Computed values

With r²SCAN, we obtain for Hf-doped InGaZnO₄ (R3m, 11.1% of Zn sites substituted, 1.4×10²¹ cm⁻³) (crystal with Ga and Zn in separate layers, periodic array of neutral dopants, at the undoped r2SCAN lattice, no spin-orbit coupling) (remark: the same calculation in HSE06 missed its lab check) a Fermi level relative to the valence band maximum of 3.708 eV, a blue shift of the absorption edge of 1.965 eV, an electron optical effective mass of 0.636 m_0 and a ħω_p of 2.43 eV.

Calculations on the reaction Nb(Cp)* → Nb(cyclo[CCHCHCHCH])* + H* on Si-terminated NbSi2(10-12) with r2SCAN+rVV10//rev-vdW-DF2 (remark: this method puts whole depositions too far uphill) yield a ΔE_rxn (species adsorbed separately) of 0.12 eV.

With RPBE//r2SCAN+rVV10, we obtain for an inhibitor layer of (dimethylamino)trimethylsilane (bound by SiMe3(NMe2) + H* → SiC3H9* + C2H7N) on disordered RuO2 layer on Ru(0001), with 3.8 OH per nm² (a model of ruthenium's native oxide) (1.57 nm² cell) (remark: r2SCAN+rVV10 missed its lab check on layers' densities and losses; its electronic state is in doubt; one patch of a glass that a learned potential made) a reaction energy per additional molecule on increasing the coverage from 0 to 0.6 nm⁻² of -0.18 eV, a reaction energy per additional molecule on increasing the coverage from 0.6 to 1.3 nm⁻² of -0.09 eV, a reaction energy per additional molecule on increasing the coverage from 1.3 to 1.9 nm⁻² of -0.19 eV, a reaction energy per additional molecule on increasing the coverage from 1.9 to 2.5 nm⁻² of 0.24 eV and a reaction energy per additional molecule on increasing the coverage from 2.5 to 3.2 nm⁻² of 3.08 eV.

With optB88-vdW//rev-vdW-DF2, we obtain for the reaction Ir(acac)3* → Ir(CH3C(O)CC(CH3)O)(acac)2* + H* on Ir(111) precovered with 15.5 Si per nm² (1.61 nm² cell, acac: acetylacetonate) (remark: the same calculation in rev-vdW-DF2 missed its lab check on clean surfaces' barriers; it binds differently on the clean surface; the clean surface's cell may differ in width) a change in transition-state energy from the clean surface, with both energies relative to the gas of 1.38 eV.